[r2SCAN meta-GGA] cubic ZrN (zirconium(III) nitride) [Fm-3m, No. 225], under a constant hydrostatic pressure of 4 GPa, in tension along [100], other stresses relaxed, stress and strain counted from the hydrostatic state (remark: past the first instability in r2SCAN): shortest Zr–N bond length at peak stress among bonds present in the unstrained crystal = 2.24 Å, length of the longest original Zr–N bond at the stress maximum = 2.57 Å